Simulation summary

PBEsol run on tetragonal Hf-Rh-Zn-Al compound HfRh₄Zn₂Al in P4/mmm, tetragonal, silver-for-rhodium substitution, 1 out of 16 finished: substitutional energy = 1.51 eV
HSE06 run on wurtzite-stannite MgCu₂SiSe₄, tungsten-for-silicon substitution, 1 out of 4 (remark: doubtful: it includes the strain energy of another functional's geometry) finished: substitutional energy = 2.34 eV
optPBE-vdW run on monoclinic Sn₃Ge₆Si in Cm, monoclinic, aluminum-for-germanium substitution (site 2 of 6), 1 out of 18 finished: substitutional energy = -0.07 eV
r2SCAN run on BaPdAlSi2 in I-4m2, K substituting for Ba, 1 in 5 finished: substitutional energy = 1.59 eV
r²SCAN+D3(BJ)-ATM run on trigonal MgCdSSe in P3m1, trigonal, antimony-for-sulfur substitution (site 3 of 3), 1 out of 9 finished: substitutional energy = 3.74 eV
rVV10 run on rhombohedral lead tin telluride (Pb₆SnTe₇) in R-3, rhombohedral, phosphorus-for-tellurium substitution (next to 5 Pb and 1 Sn), 1 out of 14 (remark: doubtful: it includes the strain energy of another functional's geometry) finished: substitutional energy = 1.32 eV
HSE06 run on monoclinic scandium zirconium nitride (ScZr₅N₆) in C2/m, monoclinic, tin-for-zirconium substitution (site 3 of 3), 1 out of 15 finished: substitutional energy = 6.48 eV
r2SCAN run on monoclinic BaBiO3 in C2/m, W substituting for Bi (site 2 of 2), 1 in 6 finished: substitutional energy = -5.57 eV
HSE06 run on tetragonal Mg-Sc-Ru-Al compound MgSc₂Ru₄Al in P4/mmm, tetragonal, tin-for-aluminum substitution, 1 out of 4 finished: substitutional energy = 0.27 eV
r2SCAN run on hexagonal calcium nickel antimonide (Ca₆NiSb₂) in P-62m, hexagonal, tin-for-antimony substitution, 1 out of 12 finished: substitutional energy = 1.21 eV
HSE06 run on stannite Cu₂ZnGeSe₄, iridium-for-germanium substitution, 1 out of 4 (remark: doubtful: it includes the strain energy of another functional's geometry) finished: substitutional energy = 2.24 eV
PBEsol run on chalcopyrite CdSiP₂, platinum-for-cadmium substitution, 1 out of 10 finished: substitutional energy = 0.22 eV
LDA run on cubic V-Mo-Mn compound VMoMn₄ in F-43m, cubic, titanium-for-manganese substitution, 1 out of 16 (remark: doubtful: it includes the strain energy of another functional's geometry) finished: substitutional energy = 0.49 eV
r²SCAN+SOC run on hexagonal yttrium palladium gold boride (YPd₃AuB) in P6/mmm, hexagonal, calcium-for-yttrium substitution (18-fold site), 1 out of 6 (remark: doubtful: it includes the strain energy of another functional's geometry) finished: substitutional energy = 0.29 eV
HSE06 run on tetragonal magnesium carbide (MgC₂) in P4₂/mnm, tetragonal, selenium-for-magnesium substitution, 1 out of 16 finished: substitutional energy = 5.19 eV
PET-OMAD-S (machine-learned potential) run on monoclinic yttrium scandium aluminum nitride (Y₂Sc₃AlN₆) in C2, monoclinic, zirconium-for-scandium substitution (site 2 of 3), 1 out of 12 finished: substitutional energy = -0.26 eV
r²SCAN+D3(BJ) run on monoclinic In₅Al₃As₂Sb₆ in Pm, monoclinic, tellurium-for-antimony substitution (site 1 of 6), 1 out of 12 (remark: doubtful: it includes the strain energy of another functional's geometry) finished: substitutional energy = 0.18 eV
PBEsol run on fluorite-type PtAl₂, iridium-for-platinum substitution, 1 out of 8 finished: substitutional energy = 0.65 eV
SevenNet-0 (machine-learned potential) run on orthorhombic lanthanum iridium oxide (La₃IrO₇) in Cmcm, orthorhombic, platinum-for-iridium substitution, 1 out of 4 finished: substitutional energy = 0.66 eV
r²SCAN+rVV10 run on hexagonal scandium selenide (Sc₂Se) in P6₃/mmc, hexagonal, tantalum-for-scandium substitution, 1 out of 16 (remark: doubtful: it includes the strain energy of another functional's geometry) finished: substitutional energy = 1.41 eV
LDA run on La2GaAl5 in Amm2, Cd substituting for Ga, 1 in 4 (remark: doubtful: it includes the strain energy of another functional's geometry) finished: substitutional energy = 0.74 eV
LDA run on orthorhombic Mg₄STe₃ in Pmn2₁, orthorhombic, oxygen-for-sulfur substitution, 1 out of 4 (remark: doubtful: it includes the strain energy of another functional's geometry) finished: substitutional energy = -2.14 eV
r2SCAN run on tetragonal Zr-Nb-Ga compound ZrNbGa in I4/mmm, tetragonal, zinc-for-gallium substitution, 1 out of 10 finished: substitutional energy = 1.16 eV
HSE06 run on trigonal TaW₃Se₅Te₃ in P3m1, trigonal, phosphorus-for-selenium substitution (site 1 of 5), 1 out of 15 (remark: doubtful: it includes the strain energy of another functional's geometry) finished: substitutional energy = 1.29 eV
HSE06+D3(BJ) run on monoclinic strontium bismuth oxide (SrBi₂O₄) in C2/m, monoclinic, lutetium-for-strontium substitution, 1 out of 4 (remark: doubtful: it includes the strain energy of another functional's geometry) finished: substitutional energy = -0.38 eV
PET-OMAD-S (machine-learned potential) run on rhombohedral tantalum niobium tungsten sulfide (TaNb₂WS₈) in R3m, rhombohedral, selenium-for-sulfur substitution (site 5 of 8), 1 out of 24 (remark: doubtful: it includes the strain energy of another functional's geometry) finished: substitutional energy = 0.46 eV
MACE-MPA-0 (machine-learned potential) run on Zr3GeO8 in I-42m, Ag substituting for Ge, 1 in 4 finished: substitutional energy = 7.40 eV
SCAN+rVV10 run on tetragonal Pt-Pd-In compound Pt₁₂PdIn₃ in P4/mmm, tetragonal, germanium-for-indium substitution (site 1 of 2), 1 out of 6 (remark: doubtful: it includes the strain energy of another functional's geometry) finished: substitutional energy = 0.74 eV
TM run on hexagonal titanium platinum carbide (Ti₃PtC₂) in P6₃/mmc, hexagonal, boron-for-carbon substitution, 1 out of 16 (remark: doubtful: it includes the strain energy of another functional's geometry) finished: substitutional energy = 1.28 eV
optPBE-vdW run on CdZnSeTe in Pmn21, In substituting for Zn, 1 in 8 (remark: doubtful: it includes the strain energy of another functional's geometry) finished: substitutional energy = 0.91 eV
PBEsol run on tetragonal niobium nickel germanide (NbNiGe) in I4/mmm, tetragonal, antimony-for-germanium substitution, 1 out of 10 finished: substitutional energy = 1.23 eV
PBEsol run on monoclinic CuAlSTe in Cc, monoclinic, iodine-for-tellurium substitution, 1 out of 10 finished: substitutional energy = 1.35 eV